Formula	Space group	System	Functional	Remark	Result
Tl₂VCl₅Br	I4mm, No. 107	-	r2SCAN	-	spin polarisation near the Fermi level 100 %; largest spin moment on one atom 1.133 μB
ScCoF₆	R3̄, No. 148	-	BEEF-vdW	-	spin polarisation near the Fermi level -100 %; largest spin moment on one atom 3.133 μB
Pd₂Co₃Pt₂Ni	I4̄m2, No. 119	-	HSE06	-	spin polarisation near the Fermi level -45.28 %; largest spin moment on one atom 2.459 μB
La₂Rh₄CoAs₃	P4̄m2, No. 115	-	HSE06	doubtful	spin polarisation near the Fermi level -35.92 %; largest spin moment on one atom 2.139 μB
V5Ru4Co	P4/mmm	-0.75% biaxial strain in the (001) plane	r2SCAN	-	spin polarisation near the Fermi level 68.99 %; largest spin moment on one atom 1.520 μB; energy relative to the unstrained cell 1.693 meV/atom; mean in-plane stress, positive in tension -2.526 GPa
Ti₄NbCo₅	P4/mmm, No. 123	at 8 GPa	rMS-RPBEl	-	spin polarisation near the Fermi level 29.56 %
MnCo₂Al	P4₂/mmc, No. 131	-	mBEEF	-	spin polarisation near the Fermi level 37.59 %; largest spin moment on one atom 3.185 μB
FeRh₄In₅	P4/mmm, No. 123	in the FeCo₄In₅ lattice	PBEsol	doubtful	spin polarisation near the Fermi level -12.23 %
NaAu₃MnTe₄	P4̄3m, No. 215	-	PBEsol	-	spin polarisation near the Fermi level 61.74 %; largest spin moment on one atom 3.377 μB
Ba₂IrCuO₆	I4/m, No. 87	-	r2SCAN	-	spin polarisation near the Fermi level 38.67 %
TmCuGe	P63mc	+1.2% uniaxial strain along [11-20]	PBEsol	-	spin polarisation near the Fermi level -85.27 %; largest spin moment on one atom 1.458 μB; uniaxial stress, positive in tension 1.540 GPa
Ni₂Cu₃	Immm, No. 71	+1% biaxial strain parallel to (100)	PBEsol	doubtful	spin polarisation near the Fermi level -20.28 %
Sc₃CoPt₂	P4/mmm, No. 123	-0.75% biaxial strain parallel to (001)	LDA	doubtful	spin polarisation near the Fermi level -1.46 %; largest spin moment on one atom 0.185 μB
Ba₂LaCoO₆	Fm3̄m, No. 225	-1% biaxial strain parallel to (001)	r2SCAN	-	spin polarisation near the Fermi level -99.99 %; largest spin moment on one atom 1.477 μB; energy relative to the unstrained cell 2.991 meV/atom; mean in-plane stress, positive in tension -3.085 GPa
V₃TeSe₅	Cm, No. 8	in the Ta₃TeSe₅ lattice	r2SCAN+D3(BJ)	-	spin polarisation near the Fermi level 68.92 %; largest spin moment on one atom 1.664 μB
Pt₄NiCd	P4/mmm, No. 123	-	r2SCAN	doubtful	spin polarisation near the Fermi level -29.07 %